Computed values

Compound; Space group; Case; Functional; Result
ThZnPN; #129; -; DFT-r2SCAN; magnetic moment 0.0 μ_B/atom
KGeBrF2; #11; window: 120 400; DFT-r2SCAN; "wavenumber of the most intense Raman band in the 120–400 cm⁻¹ region 146 cm^-1; Raman scattering efficiency of the strongest peak in the 120–400 cm⁻¹ range 1159.9 10⁻⁹ per cm and steradian; total Raman scattering efficiency in the 120–400 cm⁻¹ range (excluding LO modes) 1260.8 10⁻⁹ per cm and steradian; integrated intensity of the strongest Raman peak between 120 and 400 cm⁻¹ relative to the whole spectrum 60 %; maximum zone-center phonon frequency without the nonanalytic correction 556 cm^-1"
Ca4Cu2P3I; #164; -; DFT-r2SCAN; cell volume per atom 23 Å³/atom
ScTi2AlC; #123; -; r²SCAN+rVV10; "calculated density 3.85 g/cm3; E_hull (compound itself excluded from the hull) 39 meV/atom; E_coh per atom 5.74 eV/atom; density of states at the Fermi level 0.54 per eV per atom"